Calculated properties

Formula & Space group & Case & Method & Remark & Surface energy [J m-2] \\
\hline
Hf2ZrOs3Ir3Al3 & P3m1 & (11-20) surface & r2SCAN meta-GGA & - & 2.6 \\
Te$_{3}$Tl$_{5}$ & I4/mcm, #140 & (213) slab & r²SCAN+rVV10 & - & 0.4 \\
CoTe$_{4}$W & Pmn2$_{1}$, #31 & (001) slab & r2SCAN meta-GGA & - & 0.1 \\
Ru2GaP & P21 & (10-1) surface & r²SCAN+rVV10 & - & 2.1 \\
S$_{2}$Sn & Pnma, #62 & (201) slab & r²SCAN+rVV10 & may be polar & 0.3 \\
Gd3TaO4N2 & Cmc21 & (221) surface & r2SCAN meta-GGA & - & 1.2 \\
Mg$_{2}$O$_{6}$SbSc & R$\bar{3}$, #148 & (0001) slab & r2SCAN meta-GGA & - & 1.4 \\
BeFe$_{2}$Ir$_{4}$Mg & I4$_{1}$/amd, #141 & (001) slab & r2SCAN meta-GGA & - & 2.6 \\
Y5Pt2In4 & Pbam & (310) surface & r2SCAN meta-GGA & perhaps lowered by a distortion & 1.2 \\
B11 CuTi & - & (110) slab & r2SCAN meta-GGA & - & 2.0 \\
CdF$_{6}$HgK$_{2}$ & P2$_{1}$/c, #14 & (010) slab & r²SCAN+rVV10 & - & 0.5 \\
LiO$_{32}$Sr$_{15}$ & Cm, #8 & (1$\bar{1}$1) slab & r2SCAN meta-GGA & - & 0.6 \\